Simulation summary

Ga16Co7Ti6 in I4/mmm; r²SCAN; electrons per atom (filled shells, Ga 4p): 2.3; band centre from the Fermi level (filled shells, Ga 4p): -3.98 eV
TmAl3B4O12 in R32; r²SCAN; electrons per atom (filled shells, O 2p): 5.0; band centre from the valence band top (filled shells, O 2p): -2.96 eV
AlCu4 in P213; r²SCAN; electrons per atom (filled shells, Cu 3d): 9.8; band centre from the Fermi level (filled shells, Cu 3d): -3.14 eV; electrons per atom (filled shells, Al 3p): 3.0; band centre from the Fermi level (filled shells, Al 3p): -3.73 eV
MoCoGa in I4mm; r²SCAN; electrons per atom (filled shells, Mo 4d): 5.3; band centre from the Fermi level (filled shells, Mo 4d): -2.69 eV; electrons per atom (filled shells, Co 3d): 7.9; band centre from the Fermi level (filled shells, Co 3d): -2.19 eV; electrons per atom (filled shells, Ga 4s): 1.0; band centre from the Fermi level (filled shells, Ga 4s): -7.62 eV
BiZn3Au4Sr2 in P-4m2; r²SCAN; electrons per atom (filled shells, Bi 6p): 4.1; band centre from the Fermi level (filled shells, Bi 6p): -3.13 eV
Ti6NbIn3 in P21/m; r²SCAN; electrons per atom (filled shells, In 5p): 2.6; band centre from the Fermi level (filled shells, In 5p): -2.57 eV
MnWAs2 in Pmn21; r²SCAN; electrons per atom (filled shells, As 4p): 3.6; band centre from the Fermi level (filled shells, As 4p): -4.37 eV
Zn2Ca5Sb in I4/mcm; r²SCAN; electrons per atom (filled shells, Zn 3d): 10; band centre from the Fermi level (filled shells, Zn 3d): -7.24 eV; electrons per atom (filled shells, Sb 5s): 1.8; band centre from the Fermi level (filled shells, Sb 5s): -9.51 eV; electrons per atom (filled shells, Sb 5p): 4.9; band centre from the Fermi level (filled shells, Sb 5p): -2.70 eV
GdFrGeS4 in P212121; r²SCAN+rVV10; electrons per atom (filled shells, Gd 5d): 1.7; electrons per atom (filled shells, Gd 4f): 7.1; band centre from the valence band top (filled shells, Gd 4f): -4.10 eV; electrons per atom (filled shells, Ge 4s): 1.1; band centre from the valence band top (filled shells, Ge 4s): -9.72 eV; electrons per atom (filled shells, Ge 4p): 2.2
LiZrSe2 in P-3m1; r²SCAN; electrons per atom (filled shells, Zr 4d): 2.9; electrons per atom (filled shells, Se 4p): 4.8; band centre from the Fermi level (filled shells, Se 4p): -4.15 eV
Mn8KO16 in P-1; r²SCAN+U; electrons per atom (filled shells, K 3p): 6.0; band centre from the Fermi level (filled shells, K 3p): -12.68 eV; electrons per atom (filled shells, Mn 3d): 4.8; band centre from the Fermi level (filled shells, Mn 3d): -5.44 eV; electrons per atom (filled shells, O 2p): 4.9; band centre from the Fermi level (filled shells, O 2p): -4.62 eV
TlCsGeBr4 in I4mm; r²SCAN+rVV10; electrons per atom (filled shells, Cs 5p): 6.0; band centre from the valence band top (filled shells, Cs 5p): -8.28 eV; electrons per atom (filled shells, Tl 6s): 2.0; band centre from the valence band top (filled shells, Tl 6s): -5.14 eV; electrons per atom (filled shells, Tl 6p): 0.7; electrons per atom (filled shells, Ge 4s): 1.9
C10H14N2O4S in P-1; r²SCAN+rVV10; electrons per atom (filled shells, N 2p): 3.7; band centre from the valence band top (filled shells, N 2p): -4.98 eV; electrons per atom (filled shells, S 3p): 3.7; band centre from the valence band top (filled shells, S 3p): -3.42 eV
Ga6FeLa in P4/mmm; r²SCAN; electrons per atom (filled shells, La 5d): 2.1; band centre from the Fermi level (filled shells, La 5d): -2.72 eV; electrons per atom (filled shells, La 4f): 0.2; band centre from the Fermi level (filled shells, La 4f): -1.41 eV; electrons per atom (filled shells, Fe 3d): 6.8; band centre from the Fermi level (filled shells, Fe 3d): -2.56 eV
Zn3Rh2Ca3 in Cmcm; r²SCAN; electrons per atom (filled shells, Rh 4d): 9.0; band centre from the Fermi level (filled shells, Rh 4d): -1.96 eV; electrons per atom (filled shells, Zn 3d): 10; band centre from the Fermi level (filled shells, Zn 3d): -7.20 eV
Sn2In2Pt3 in C2/m; r²SCAN; electrons per atom (filled shells, Pt 5d): 9.0; band centre from the Fermi level (filled shells, Pt 5d): -3.58 eV; electrons per atom (filled shells, In 5s): 1.2; band centre from the Fermi level (filled shells, In 5s): -5.76 eV; electrons per atom (filled shells, In 5p): 1.9; band centre from the Fermi level (filled shells, In 5p): -3.90 eV